{"formula": "ZnCdV2O7", "sg": "C2, monoclinic", "xc": "GGA-PBEsol", "mean Cd–neighbor distance (6 nearest neighbors) [angstrom]": 2.321, "mean Zn–neighbor distance (6 nearest neighbors) [angstrom]": 2.104}